Calculated properties

Compound & Symmetry & System & Theory & Remark & Result \\
\hline
WS$_2$ & - & neutral sulfur on the tungsten site in a sheet, supercell size: 36 atoms & DFT-PBEsol & - & conduction band minimum below the vacuum level 4.80 eV \\
Cd4S3Te & Pmm2 & - & DFT-PBE & - & lattice parameter a 4.317 Å; unit-cell edge length b 8.648 Å; c lattice constant 6.076 Å; calculated density 4.930 g/cm³; mean nearest-neighbour distance 2.609 Å; mean S–neighbor distance (4 nearest neighbors) 2.589 Å \\
Ge$_6$Se$_7$S$_5$ & P1 & - & DFT-PBEsol & doubtful: the cell and its end members may not have kept one structure & formation energy referenced to the Fdd2 phases of GeSe$_2$ and GeS$_2$ 2.597 meV/atom \\
CdZnAg$_8$Mg$_2$Li$_4$ & P2/m & - & DFT-PBE & - & atomic volume 17.2 Å³/atom \\